Calculations on Ag2 F7 Ti1 in C2/c, no. 15 with r2SCAN meta-GGA yield a C44 of 13.7 GPa, a C55 of 22.3 GPa, a C66 of 25.6 GPa, a C15 of -17.2 GPa, a C25 of -7.0 GPa and a C35 of -7.0 GPa.

With r2SCAN+rVV10, we obtain for As2 O1 S2 in P1, no. 1 an in-plane electron effective mass of 0.87 m_e, an electron density-of-states effective mass of 0.69 m_e, a N_c at room temperature of 1.4e+19 cm⁻³, an energy separation to the next conduction band of 0.64 eV, an effective mass (holes) of 0.58 m_e and an in-plane hole effective mass m*_h,∥ of 0.86 m_e.

Calculations on Au3 Ca2 Mg1 Zn4 in P-4m2, no. 115 with r2SCAN meta-GGA yield a reflectance (λ = 450 nm) of 67 %, a reflectance (λ = 550 nm) of 75 %, a reflectance (λ = 633 nm) of 79 % and a reflectance (λ = 650 nm) of 78 %.

With r2SCAN+rVV10, we obtain for C14H12BBrF4O2 in P-1, no. 2 an electron density-of-states effective mass of 11 m_e, a N_c at room temperature of 9.8e+20 cm⁻³, an energy separation to the next conduction band of 0.00 eV, an effective mass (holes) of 9.5 m_e, a hole density-of-states effective mass of 9.1 m_e and an effective density of states in the valence band at room temperature of 6.9e+20 cm⁻³.

With r2SCAN meta-GGA, we obtain for Ag4 Ba3 La1 in Pm, no. 6 a minimum Ag–Ag interatomic distance of 2.96 Å, a La–Ag nearest-neighbor distance of 3.18 Å and a Ba–Ag nearest-neighbor distance of 3.37 Å.

Calculations on Ag4 Ge2 Hg1 S7 in Cc, no. 9 with r2SCAN meta-GGA yield a b-axis hole mass m_h,b of 1.0 m_e, a hole effective mass at 5° from the c axis of 1.2 m_e and a hole mass 5° off the bc-plane normal of 7.6 m_e.

Calculations on C12H16CuN4O4 in P21/c, no. 14 with r2SCAN+rVV10 yield a spin splitting between the valence band edges of 0.33 eV and an absolute difference between majority- and minority-spin CBM energies of 1.25 eV.

With r2SCAN meta-GGA, we obtain for As4 P1 Se3 Y8 in R-3m, no. 166 a ħω_p (intraband, unscreened) of 4.44 eV, a lowest plasmon energy ħω_pl of 1.46 eV, a transparency bandwidth above the plasmon resonance of 0.35 eV, a solar absorptance of an opaque sample of 58 %, a VLT (10 nm film) of 63 % and a hyperbolic bandwidth of 0.00 eV.